DFT results

Task: estimate the optB88-vdW on rev-vdW-DF2 geometries result for an ordered monolayer of the thiol C8H18S (R-SH → RS* + H*, R = octyl, H* on a surface anion) on clean monoclinic HfO2(001) (Γ = 2.53 molecules nm⁻², 2/cell) (remark: not checked against measurements; includes a rearrangement of the surface).
Answer: per-molecule reaction energy ΔEr (from the uncoated surface and gaseous reactant, ΔEr < 0 favorable) -2.42 eV